DFT results

With GGA-PBEsol, we obtain for tetragonal (P42/nmc) Hf0.5Zr0.5O2 with Gd on 12.5% of the cation sites, Ge on 6.25% of the cation sites and compensating vacancies on 3.12% of the O sites (stress-free, one quasi-random Hf13Zr13Gd4Ge2O62 cell) (remark: not checked against measurements) a smallest of the three pseudocubic lattice parameters of 5.088 Å, a length of the middle pseudocubic axis of 5.126 Å and a long-axis lattice parameter of the pseudocubic cell of 5.140 Å.
With PBE0-D3(BJ), we obtain for the gas-phase reaction TiHBr3 → TiBr2 + HBr (remark: not checked against measurements) a molar enthalpy of reaction, Δ_rH_m, at 298 K of 204.1 kJ mol⁻¹ and a ΔS(298 K, 1 bar) for the reaction of 153 J/(mol K).
With DD-r2SCAN, we obtain for substitutional Sc in cubic diamond (carbon) (global-minimum configuration found for each charge state) a (-1/0) CTL above the VBM of 2.19 eV, a pressure derivative of the (0/-1) level position above the valence-band maximum of 5 meV/GPa and a pressure derivative of the (0/-1) level depth below the conduction-band minimum of 1 meV/GPa.
With transition-state theory with Eckart tunneling on CCSD(T)//ωB97X-D3(BJ), we obtain for the silyl-transfer reaction TiI₄ + SiH₄ → Ti(SiH₃)I₃ + HI in the gas phase (remark: not checked against measurements; its basis overbinds saddles with such heavy atoms, so the barrier is probably too low) a log10 rate constant (cm3 molecule-1 s-1, 100 °C, high-P limit) of -39.8, a log10 rate constant (cm3 molecule-1 s-1, 200 °C, high-P limit) of -33.8, a log10 rate constant (cm3 molecule-1 s-1, 300 °C, high-P limit) of -29.9 and a log10 rate constant (cm3 molecule-1 s-1, 400 °C, high-P limit) of -27.1.
With r²SCAN, we obtain for H interstitial in amorphous In-Ga-Zn-O (In:Ga:Zn = 10:1:1) (sample #5, 177 atoms) (remark: a learned potential made the glass; the activation energy is too high, to judge by measurements) a percolation threshold energy for long-range hopping above the most stable site, charge state +1 of 1.26 eV.
Calculations on the gas-phase dissociative ionization e⁻ + GaCl3(OMe2) → GaCl2(OMe2)⁺ + Cl + 2 e⁻ with B2GP-PLYP-D3(BJ)//ωB97X-D3(BJ) (remark: not checked against measurements) yield a thermochemical threshold at 0 K of 10.93 eV.
With r2SCAN + SOC + Boltzmann transport with a constant mean free path, we obtain for CaPt₂ in P6₃/mmc (DFT-r2SCAN optimised crystal structure) (remark: not checked against measurements) an orbital MR (B ⊥ I, Bλ = 100 T nm, three-axis average) of 2.3 %, an orbital MR (B ⊥ I, Bλ = 1000 T nm, three-axis average) of 79 %, a longitudinal orbital MR ratio [ρ(B) − ρ(0)]/ρ(0) at Bℓ = 100 T nm, three-axis mean of 0.82 % and a longitudinal orbital MR ratio [ρ(B) − ρ(0)]/ρ(0) at Bℓ = 1000 T nm, three-axis mean of 14 %.
Calculations on the etch step (*O)2(*SiH)SiH + F2(g) → (*O)2SiHF + *SiHF (F2 breaking the Si-Si dimer bond; O inserted in two of its back bonds) on Si(100)-(2×1):H with one H on each dimer atom (A = 1.18 nm² per surface cell) with ωB97M-V//r2SCAN+rVV10 (remark: not checked against measurements) yield a ΔE from the separated reactants to the product of -8.83 eV and a best-site reaction energy, ΔE_r, with the separated reactants as the zero of energy of -8.90 eV.
Calculations on Pd₅TlAs in P4/mmm (DFT-r2SCAN optimised crystal structure) with r2SCAN + SOC yield an a-axis ρ₀λ figure of merit in the constant-mean-free-path approximation of 39.7 ×10⁻¹⁶ Ω m², a product of bulk resistivity and electron mean free path for current along c, with constant mean free path of 26.1 ×10⁻¹⁶ Ω m² and a ρλ (constant λ, from direction-averaged σ) of 33.8 ×10⁻¹⁶ Ω m².
With optB88-vdW//rev-vdW-DF2, we obtain for CH₃I* on Al-terminated RuAl(100) (remark: the same calculation in rev-vdW-DF2 missed its lab check) an E_ad (negative = bound) of -0.53 eV and an energy of formation from CH₄(g), HI(g) and H₂(g) of 0.10 eV.
Calculations on a free-standing (-111) slab of monoclinic (P21/c) HfO₂ with 3 cation layers (4 O per face in a 44 Å² surface unit cell, each replaced with 2 F) with r2SCAN+rVV10 (remark: not checked against measurements) yield a mean bond distance from surface O to its 3 nearest-neighbor cations of 2.06 Å, an average Bader charge on surface O atoms bonded to 3 cations of -1.25 e, a mean bond distance from surface O to its 4 nearest-neighbor cations of 2.18 Å and an average Bader charge on surface O atoms bonded to 4 cations of -1.31 e.
With GGA-PBEsol, we obtain for random substitution of silicon by boron in molybdenum disilicide (MoSi₂) in I4/mmm (18% of Si sites, equivalent to 12.2 per 100 total lattice sites) a ρ_calc of 6.39 g/cc and a (V − V_perfect)/V_perfect at equal number of lattice sites (uncertainty ≥ 0.5 pp) of -4.8 %.